La4RhSn8 (Pmm2, orthorhombic)
functional: DFT-r2SCAN
total DOS at the Fermi energy calculated with SOC: 0.50 per eV per atom

Au6Sn2Bi (C2/c)
functional: DFT-r2SCAN
total DOS at the Fermi energy calculated with SOC: 0.35 per eV per atom

Cu5Au5Zn2 (C2/m, monoclinic)
functional: DFT-r2SCAN
total DOS at the Fermi energy calculated with SOC: 0.28 per eV per atom

La5Al2Sn (I4/mcm, tetragonal)
functional: DFT-r2SCAN
total DOS at the Fermi energy calculated with SOC: 0.76 per eV per atom